Within CAM-B3LYP, an As substitutional on Se (As<sub>Se</sub>) in InGa<sub>3</sub>Te<sub>3</sub>Se in P3m1, no. 156 (1 of 4 replaced) is found to have a calculated largest energy gap near the Fermi level of 1.258 eV and a calculated HOMO-LUMO energy gap ΔE<sub>HL</sub> of 0.000 eV.
Within HSE06+D3(BJ), a Pb substitutional on Sb (Pb<sub>Sb</sub>) in SbAsS<sub>3</sub> in Pnma, no. 62 (1 of 8 replaced) (remark: doubtful: the cells may differ in a second way, such as a distortion that only some of them made, so their differences needn't come from the stated change) is found to have a calculated largest energy gap near the Fermi level of 1.785 eV and a calculated HOMO-LUMO energy gap ΔE<sub>HL</sub> of 0.000 eV. Experimentally, SbAsS3 (amorphous) has an optical gap of 1.93 eV (film, 298 K, indirect allowed Tauc fit, as-prepared, optical transmission).
Within r²SCAN, Na<sub>2</sub>ZrTeO<sub>6</sub> in R-3, no. 148 is found to have a calculated largest energy gap near the Fermi level of 3.524 eV and a calculated HOMO-LUMO energy gap ΔE<sub>HL</sub> of 3.524 eV.
Within HISS, neutral Ga on the In site (Ga<sub>In</sub>) (site 4 of 4) in In<sub>4</sub>Ga<sub>3</sub>P<sub>6</sub>As in Cm, no. 8 (supercell of 42 atoms) is found to have a calculated largest energy gap near the Fermi level of 1.373 eV and a calculated HOMO-LUMO energy gap ΔE<sub>HL</sub> of 1.373 eV.
Within HSE, a W substitutional on Re (W<sub>Re</sub>) (7-fold site) in ReI<sub>3</sub> in P2<sub>1</sub>/m, no. 11 (1 of 6 replaced) (remark: doubtful) is found to have a calculated largest energy gap near the Fermi level of 0.764 eV.
A Ga substitutional on Cd (Ga<sub>Cd</sub>) in MgCdZnS<sub>3</sub> in Cm, no. 8 (16.7% Ga doping) was studied in DD-PBE0, where its calculated largest energy gap near the Fermi level equals 2.378 eV and its calculated HOMO-LUMO energy gap ΔE<sub>HL</sub> equals 0.000 eV.
Ba<sub>3</sub>In<sub>2</sub>P<sub>4</sub> in C2/c, no. 15 was studied in r2SCAN+D3(BJ), where its calculated largest energy gap near the Fermi level equals 1.513 eV and its calculated HOMO-LUMO energy gap ΔE<sub>HL</sub> equals 1.513 eV.
Within r2SCAN+D3(BJ), an Al substitutional on Zn (Al<sub>Zn</sub>) in Cd<sub>3</sub>ZnSSe<sub>3</sub> in Amm2, no. 38 (1 of 4 replaced) is found to have a calculated largest energy gap near the Fermi level of 1.294 eV and a calculated HOMO-LUMO energy gap ΔE<sub>HL</sub> of 0.000 eV.
A neutral Cd-site vacancy (V<sub>Cd</sub>) (site 1 of 2) in MgCd<sub>3</sub>O<sub>4</sub> in Cmmm, no. 65 (supercell of 32 atoms) was studied in HSE, where its calculated largest energy gap near the Fermi level equals 1.502 eV and its calculated HOMO-LUMO energy gap ΔE<sub>HL</sub> equals 0.000 eV.
Within revTPSS, Al6PAs5 in C2 is found to have a calculated largest energy gap near the Fermi level of 1.383 eV and a calculated HOMO-LUMO energy gap ΔE<sub>HL</sub> of 1.383 eV.
Within GGA-PBEsol, a neutral Ba-site vacancy (V<sub>Ba</sub>) in BaMnCO<sub>3</sub>F<sub>2</sub> in P6<sub>3</sub>/m, no. 176 (supercell of 48 atoms) is found to have a calculated largest energy gap near the Fermi level of 1.648 eV and a calculated HOMO-LUMO energy gap ΔE<sub>HL</sub> of 0.000 eV.
Within GW (G₀W₀@HSE06), In<sub>3</sub>Ga<sub>4</sub>AlAs<sub>8</sub> in Amm2, no. 38 is found to have a calculated largest energy gap near the Fermi level of 1.178 eV and a calculated HOMO-LUMO energy gap ΔE<sub>HL</sub> of 1.178 eV.